DFT results

When Ba3MgTa2O9 [P-3m1] is calculated with HSE06, the calculated E_gap is 4.93 eV.
When sphalerite (zinc(II) sulfide) is calculated with an optimally tuned hybrid with spin-orbit coupling, the calculated E_gap is 4.03 eV. Experiment gives it a band gap of 3.66 eV (β).
We ran DD-r2SCANH with spin-orbit coupling on SNAS (Sr3Al3NbSi2O14) and found that its calculated E_gap is 7.44 eV.
We ran HSE06 on SrUO4 [R-3m] and found that its calculated E_gap is 3.64 eV.
When orthorhombic RbHfF5 [Cmce, no. 64] is calculated with an optimally tuned hybrid with spin-orbit coupling, the calculated E_gap is 12.22 eV.
We ran DD-r2SCANH with spin-orbit coupling on orthorhombic RbCu2TaTe4 [Ama2, no. 40] and found that its calculated E_gap is 1.99 eV.
When tetragonal strontium hafnate is calculated with DD-r2SCANH with spin-orbit coupling, the calculated E_gap is 6.74 eV. Measurements on SrHfO3 (cubic perovskite, Pm-3m) find a band gap of 6.1 eV.
We ran HSE06 on orthorhombic CdSiAsP [I2_12_12_1, no. 24] and found that its calculated E_gap is 1.85 eV.
We ran r2SCAN on Ti5Zn2Al [P4/mmm] and found that its calculated E_gap is 0.00 eV.
When triclinic phosphorus [P-1, no. 2] is calculated with HSE06+D3, the calculated E_gap is 3.21 eV. Experimentally, it has a band gap of 1.9 eV (fibrous red phosphorus).
We ran HSE06 on monoclinic Cu2MgSiSe2S2 [C2, no. 5] and found that its calculated E_gap is 2.48 eV.
We ran r2SCAN on orthorhombic MgTi4N2 [Cmcm, no. 63] and found that its calculated E_gap is 0.00 eV.